ordered AlAs0.5Sb0.5 [P3m1], under uniaxial strain of +2% in the [0001] direction
functional: r²SCAN
hole conductivity effective mass (directional harmonic mean): 0.241 m_0

ordered In0.25Ga0.5Al0.25P [Pm], under uniaxial strain of -1% in the [001] direction
functional: LDA
hole conductivity effective mass (directional harmonic mean): 0.243 m_0

ordered In0.2Ga0.8P [I-4m2], at the lattice parameters of InGa4As5
functional: PBEsol
hole conductivity effective mass (directional harmonic mean): 0.111 m_0

ordered Ge0.5Si0.5O2 [P2_1], -1.6% (001) biaxial strain
functional: revPBE+D3(BJ)
hole conductivity effective mass (directional harmonic mean): 2.671 m_0

ordered In0.25Ga0.25Al0.5N [P-42m], under uniaxial strain of -1.6% in the [001] direction
functional: PBEsol
hole conductivity effective mass (directional harmonic mean): 0.486 m_0
E_strain: 1.320 meV per atom
uniaxial stress (tension positive): -2.121 GPa

ordered AlP0.5As0.5 [P3m1], uniaxial [0001] strain of +3%, laterally clamped
functional: LDA
hole conductivity effective mass (directional harmonic mean): 0.330 m_0
E_strain: 9.194 meV per atom
uniaxial stress (tension positive): 4.564 GPa

ordered Mg0.5Zn0.5Se [R3m]
functional: PBEsol+D3(BJ)
hole conductivity effective mass (directional harmonic mean): 0.305 m_0

LuInGa2O6 [P-3m1]
functional: PBEsol
hole conductivity effective mass (directional harmonic mean): 2.341 m_0

ordered Ga0.5Al0.5P0.5As0.5 [Pmm2], uniaxial [010] strain of -2.4%, laterally clamped
functional: WC
hole conductivity effective mass (directional harmonic mean): 0.215 m_0

B4N3P [Cm], +1.5% (001) biaxial strain
functional: r²SCAN
hole conductivity effective mass (directional harmonic mean): 0.360 m_0
E_strain: 6.403 meV per atom
average in-plane stress (tensile positive): 9.543 GPa

ordered Cd0.25Mg0.75S0.75Se0.25 [P3m1]
functional: GLLB-SC
hole conductivity effective mass (directional harmonic mean): 0.707 m_0

zinc silicon nitride [R3m]
functional: PBEsol+D3(BJ)
hole conductivity effective mass (directional harmonic mean): 0.610 m_0

ordered WS1.25Te0.75 [Cm]
functional: PBE+D3(BJ)
hole conductivity effective mass (directional harmonic mean): 0.940 m_0

Ga3Al4As7 [R3m], R3m ordering, 29% unlike pairs
functional: r²SCAN+rVV10
hole conductivity effective mass (directional harmonic mean): 0.194 m_0

lead metaniobate [R3], +1% (0001) biaxial strain
functional: GLLB-SC
remark: doubtful
hole conductivity effective mass (directional harmonic mean): 2.613 m_0

Ge4SSe2Te [Pm], +4.5% uniaxial strain along [010], other dimensions held
functional: LDA
hole conductivity effective mass (directional harmonic mean): 0.478 m_0

TiO2 [P42/nmc]
functional: PBEsol
remark: doubtful
hole conductivity effective mass (directional harmonic mean): 1.132 m_0
lab value: TiO2 (anatase, I41/amd): hole mass 0.8 m_e

GaBN2 [Pmm2]
functional: r²SCAN
remark: doubtful
hole conductivity effective mass (directional harmonic mean): 0.707 m_0

HfGeSi2O8 [Imm2], -2% (001) biaxial strain
functional: PBEsol
hole conductivity effective mass (directional harmonic mean): 1.484 m_0
E_strain: 10.59 meV per atom
average in-plane stress (tensile positive): -8.903 GPa

Zn2SnSiO6 [R3], +3% biaxial strain in the (11-20) plane, other dimensions held
functional: r²SCAN
hole conductivity effective mass (directional harmonic mean): 2.978 m_0
E_strain: 25.60 meV per atom
average in-plane stress (tensile positive): 13.30 GPa

In2GaAlN4 [P3m1], +1.6% biaxial strain in the (0001) plane
functional: PBEsol
hole conductivity effective mass (directional harmonic mean): 0.271 m_0
E_strain: 6.009 meV per atom
average in-plane stress (tensile positive): 4.619 GPa

Sr3AlAs3 [Cmce], under uniaxial strain of -4.5% in the [100] direction
functional: PBE
hole conductivity effective mass (directional harmonic mean): 0.445 m_0
E_strain: 13.71 meV per atom
uniaxial stress (tension positive): -3.454 GPa

ordered CsPbCl1.5Br1.5 [P-4m2]
functional: PBE+D3
hole conductivity effective mass (directional harmonic mean): 0.144 m_0

PbCdSSe [P3m1], +0.5% uniaxial strain along [11-20]
functional: r²SCAN
hole conductivity effective mass (directional harmonic mean): 0.534 m_0
E_strain: 0.088 meV per atom
uniaxial stress (tension positive): 0.270 GPa